Simulation summary

When boron interstitial migration in Mo1 N1 (Pnma) (at the energy minimum B displaces one N atom and sits on its lattice site) is calculated with r2SCAN (remark: not checked against measurements), the classical energy barrier to three-dimensional migration (no ZPE) is 2.15 eV and the ZPE-corrected migration barrier for 3D diffusion is 2.11 eV.

We ran r2SCAN+rVV10 on rescaled r2SCAN geometries on bromine interstitial migration in Al2 Au1 (Fm-3m) (remark: not checked against measurements; the lowest interstitial has a host atom off its site, which may take a high barrier to reach; in the undisturbed crystal it would dissolve less, bind to vacancies much more strongly and perhaps move faster; the barrier differs much at the rougher settings that chose the path; reaching this path from the most stable site may cost more) and found that its classical energy barrier to three-dimensional migration (no ZPE) is 0.77 eV and its 3D diffusion barrier with r2SCAN zero-point correction is 0.77 eV.

When nitrogen interstitial migration in Ru1 Ti1 (Pm-3m) is calculated with PBEsol on rescaled r2SCAN geometries (remark: not checked against measurements), the classical energy barrier to three-dimensional migration (no ZPE) is 1.93 eV and the 3D diffusion barrier with r2SCAN zero-point correction is 1.90 eV.

We ran r2SCAN+rVV10 on rescaled r2SCAN geometries on carbon interstitial migration in Rh1 Si1 (Pnma) (remark: not checked against measurements) and found that its classical energy barrier to three-dimensional migration (no ZPE) is 1.28 eV and its 3D diffusion barrier with r2SCAN zero-point correction is 1.25 eV.

When argon interstitial migration in W (Im-3m) is calculated with RPBE on rescaled r2SCAN geometries (remark: not checked against measurements; the small cell strains the interstitial, raising its energy; the small cell strains the saddle, raising its energy), the classical energy barrier to three-dimensional migration (no ZPE) is 0.29 eV and the 3D diffusion barrier with r2SCAN zero-point correction is 0.27 eV.

We ran r2SCAN on He migration by the interstitial mechanism in WC (P-6m2) (remark: not checked against measurements) and found that its classical energy barrier to three-dimensional migration (no ZPE) is 2.06 eV and its ZPE-corrected migration barrier for 3D diffusion is 2.04 eV.

When argon interstitial migration in Al2 Pt1 (Fm-3m) (at the energy minimum Ar displaces one Pt atom and sits on its lattice site) is calculated with r2SCAN (remark: not checked against measurements; the lowest interstitial has a host atom off its site, which may take a high barrier to reach; in the undisturbed crystal it would dissolve less, bind to vacancies much more strongly and perhaps move faster; the saddle has a very soft mode, so its vibrations are rough; reaching this path from the most stable site may cost more), the ZPE-corrected migration barrier for 3D diffusion is 1.77 eV.

When Ar migration by the interstitial mechanism in TiSi2 (Cmcm) (on the way Ar takes a site of Si and pushes that atom out) is calculated with RPBE on rescaled r2SCAN geometries (remark: not checked against measurements; the lowest interstitial has a host atom off its site, which may take a high barrier to reach; the small cell strains the interstitial, raising its energy; the small cell strains the saddle, raising its energy; one hop wasn't confirmed by a DFT saddle, so a barrier may be higher; a lower path may have been missed; reaching this path from the most stable site may cost more), the classical energy barrier to three-dimensional migration (no ZPE) is 1.88 eV and the 3D diffusion barrier with r2SCAN zero-point correction is 1.88 eV.

We ran PBEsol on rescaled r2SCAN geometries on fluorine interstitial migration in Mo1 P1 (P-6m2) (remark: not checked against measurements) and found that its classical energy barrier to three-dimensional migration (no ZPE) is 2.22 eV and its 3D diffusion barrier with r2SCAN zero-point correction is 2.20 eV.

When helium interstitial migration in Pd (Fm-3m) is calculated with r2SCAN (remark: not checked against measurements; run without spin, though r2SCAN would give the crystal moments), the classical energy barrier to three-dimensional migration (no ZPE) is 0.09 eV and the ZPE-corrected migration barrier for 3D diffusion is 0.05 eV.

We ran RPBE on rescaled r2SCAN geometries on sulfur interstitial migration in Al3 Ru2 (I4/mmm) (remark: not checked against measurements) and found that its classical energy barrier to three-dimensional migration (no ZPE) is 2.78 eV and its 3D diffusion barrier with r2SCAN zero-point correction is 2.76 eV.

We ran RPBE on rescaled r2SCAN geometries on nitrogen interstitial migration in Re (P6_3/mmc) (remark: the same calculation in r2SCAN missed its lab check on diffusivities) and found that its classical energy barrier to three-dimensional migration (no ZPE) is 1.82 eV and its 3D diffusion barrier with r2SCAN zero-point correction is 1.80 eV.

When fluorine interstitial migration in N3 Nb4 (I4/mmm) (at the energy minimum F displaces one N atom and sits on its lattice site) is calculated with RPBE on rescaled r2SCAN geometries (remark: not checked against measurements; the lowest interstitial has a host atom off its site, which may take a high barrier to reach), the classical energy barrier to three-dimensional migration (no ZPE) is 2.93 eV and the 3D diffusion barrier with r2SCAN zero-point correction is 2.95 eV.